Within r2SCAN, Rh at the Σ3 (111)[1-10] symmetric tilt grain boundary in fcc Cu (most stable site, one solute atom per 0.66 nm²) is found to have a nearest Cu neighbor distance of the Rh solute of 2.55 Å, a Bader partial charge of the Rh impurity atom of -0.42 e and a site volume of the Rh solute from Voronoi tessellation of 11.8 Å³.